Simulation summary

[GGA-PBEsol] FeGa4 (P4/mmm, #123): theoretical density = 6.778 g cm⁻³, average nearest-neighbor distance ⟨dNN⟩ = 2.474 Å, unit-cell edge length a = 5.606 Å, cell length c = 2.609 Å, mean bond length between the Ga site and its 2 nearest neighbours = 2.474 Å
[GGA-PBEsol] Bi2CF2 (P-3m1): theoretical density = 9.279 g cm⁻³, average nearest-neighbor distance ⟨dNN⟩ = 2.481 Å, unit-cell edge length a = 3.743 Å, cell length c = 6.901 Å, mean bond length between the Bi site and its 7 nearest neighbours = 2.577 Å
[GGA-PBEsol] Ti4MoSe8 (C2/m, #12): theoretical density = 5.947 g cm⁻³, average nearest-neighbor distance ⟨dNN⟩ = 2.522 Å, unit-cell edge length a = 11.87 Å, b-axis length = 7.080 Å, cell length c = 8.473 Å, conventional unit cell angle β = 133.9 °
[GGA-PBEsol] Ti3RuCoCu (I4/mmm), I4/mmm order with 100% unlike pairs: theoretical density = 7.468 g cm⁻³, average nearest-neighbor distance ⟨dNN⟩ = 2.595 Å, unit-cell edge length a = 4.223 Å, cell length c = 18.31 Å
[r²SCAN] RuNi2Si4 (R-3m): theoretical density = 5.898 g cm⁻³, average nearest-neighbor distance ⟨dNN⟩ = 2.329 Å, unit-cell edge length a = 3.579 Å, cell length c = 25.19 Å, mean bond length between the Ru site and its 8 nearest neighbours = 2.516 Å
[GGA-PBEsol] PtSn3S6Se2 (C2): theoretical density = 5.368 g cm⁻³, average nearest-neighbor distance ⟨dNN⟩ = 2.484 Å, unit-cell edge length a = 12.61 Å, b-axis length = 7.309 Å, cell length c = 7.350 Å, conventional unit cell angle β = 124.6 °
[GGA-PBEsol] rock-salt CoO (Fm-3m), +1.6% biaxial strain in the (110) plane (remark: not the ground state): theoretical density = 6.944 g cm⁻³, average nearest-neighbor distance ⟨dNN⟩ = 2.061 Å, min. Co–1NN distance = 2.061 Å, longest Co bond length in the first coordination shell = 2.113 Å, strain perpendicular to the (110) plane = -3.497 % [experiment: unstrained CoO (Fm-3m): density = 6.46 g/cm³]
[rVV10] SnS2 (P42/nmc, #137): theoretical density = 3.848 g cm⁻³, average nearest-neighbor distance ⟨dNN⟩ = 2.461 Å, unit-cell edge length a = 3.829 Å, cell length c = 10.76 Å, mean bond length between the Sn site and its 4 nearest neighbours = 2.461 Å [experiment: SnS2 (P-3m1): density = 4.49 g/cm³]
[r²SCAN] Cd2Mg5S4Se3 (R3m): theoretical density = 3.391 g cm⁻³, average nearest-neighbor distance ⟨dNN⟩ = 2.507 Å, unit-cell edge length a = 4.133 Å, cell length c = 70.67 Å, mean bond length between the Cd site and its 4 nearest neighbours = 2.568 Å
[GGA-PBEsol] Ba2Ca2LiZn (Amm2): theoretical density = 3.101 g cm⁻³, unit-cell edge length a = 4.522 Å, b-axis length = 4.394 Å
[GGA-PBEsol] MnTcF6 (Fm-3m), spins alternating (001) planes: theoretical density = 3.463 g cm⁻³, average nearest-neighbor distance ⟨dNN⟩ = 1.953 Å
[GGA-PBEsol] NiCoAl2 (P4/mmm, #123): theoretical density = 6.180 g cm⁻³, average nearest-neighbor distance ⟨dNN⟩ = 2.465 Å, unit-cell edge length a = 4.033 Å, cell length c = 2.835 Å, mean bond length between the Ni site and its 8 nearest neighbours = 2.465 Å